DFT results

AgCdTeBr (R3m) / r2SCAN+rVV10 / density of states effective mass for electrons 0.15 m_e / effective conduction band density of states (300 K) 1.5e+18 per cm³ / splitting between the lowest and second-lowest conduction bands 1.35 eV / effective mass of holes 0.59 m_e / hole density-of-states effective mass 1.3 m_e / Nv at 300 K 3.8e+19 per cm³
PuAgAc₂O₈ (P1̄, #2) / r²SCAN / density of states effective mass for electrons 1.1 m_e / effective conduction band density of states (300 K) 2.7e+19 per cm³ / spacing of the two lowest conduction bands in the spin channel of the CBM 0.45 eV / spin splitting between the conduction band edges 0.21 eV / effective mass of holes 5.4 m_e / hole density-of-states effective mass 9.4 m_e
Co3MnO8 (R-3m) / r2SCAN+U+rVV10 / density of states effective mass for electrons 11 m_e / effective conduction band density of states (300 K) 9.5e+20 per cm³ / spacing of the two lowest conduction bands in the spin channel of the CBM 0.01 eV / effective mass of holes 2.5 m_e / hole density-of-states effective mass 4.8 m_e / Nv at 300 K 2.6e+20 per cm³
MgKCl₂F (P4/mmm, #123) / r²SCAN / density of states effective mass for electrons 0.42 m_e / effective conduction band density of states (300 K) 6.9e+18 per cm³ / splitting between the lowest and second-lowest conduction bands 0.88 eV / effective mass of holes 1.6 m_e / hole density-of-states effective mass 2.2 m_e / Nv at 300 K 8.2e+19 per cm³
Cs4CdZnPb2 (C2/m) / r²SCAN / density of states effective mass for electrons 0.59 m_e / effective conduction band density of states (300 K) 1.1e+19 per cm³ / splitting between the lowest and second-lowest conduction bands 0.00 eV / effective mass of holes 1.4 m_e / hole density-of-states effective mass 1.4 m_e / Nv at 300 K 4.3e+19 per cm³
Li2CdZrSe4 (P2/m) / r²SCAN / density of states effective mass for electrons 1.1 m_e / effective conduction band density of states (300 K) 2.9e+19 per cm³ / splitting between the lowest and second-lowest conduction bands 1.06 eV / effective mass of holes 0.63 m_e / hole density-of-states effective mass 1.6 m_e / Nv at 300 K 5e+19 per cm³
NaClF₂ (R3̄m, #166) / r²SCAN / density of states effective mass for electrons 1.2 m_e / effective conduction band density of states (300 K) 3.2e+19 per cm³ / splitting between the lowest and second-lowest conduction bands 4.22 eV / effective mass of holes 3.8 m_e / hole density-of-states effective mass 6.4 m_e / Nv at 300 K 4e+20 per cm³
TaBr2Cl2 (Immm) / r2SCAN+rVV10 / density of states effective mass for electrons 3.4 m_e / effective conduction band density of states (300 K) 1.5e+20 per cm³ / splitting between the lowest and second-lowest conduction bands 0.38 eV / effective mass of holes 25 m_e / hole density-of-states effective mass 25 m_e / Nv at 300 K 3.2e+21 per cm³
YZnInTe3 (Cmcm) / r2SCAN+rVV10 / density of states effective mass for electrons 1.2 m_e / effective conduction band density of states (300 K) 3.5e+19 per cm³ / splitting between the lowest and second-lowest conduction bands 0.20 eV / effective mass of holes 0.45 m_e / hole density-of-states effective mass 0.77 m_e / Nv at 300 K 1.7e+19 per cm³
Cr(BF4)2 (C2/c) / r2SCAN+U / density of states effective mass for electrons 11 m_e / effective conduction band density of states (300 K) 9e+20 per cm³ / spacing of the two lowest conduction bands in the spin channel of the CBM 0.07 eV / spin splitting between the conduction band edges 2.31 eV / effective mass of holes 17 m_e / hole density-of-states effective mass 10 m_e
NpBa₂Na₃O₆ (C2/m, #12) / r²SCAN / density of states effective mass for electrons 7.1 m_e / effective conduction band density of states (300 K) 4.8e+20 per cm³ / spacing of the two lowest conduction bands in the spin channel of the CBM 0.01 eV / spin splitting between the conduction band edges 0.48 eV / effective mass of holes 16 m_e / hole density-of-states effective mass 9.8 m_e
C13H20N2O5 (C2/c) / r2SCAN+rVV10 / density of states effective mass for electrons 2.9 m_e / effective conduction band density of states (300 K) 1.3e+20 per cm³ / splitting between the lowest and second-lowest conduction bands 0.00 eV / effective mass of holes 42 m_e / hole density-of-states effective mass 19 m_e / Nv at 300 K 2.1e+21 per cm³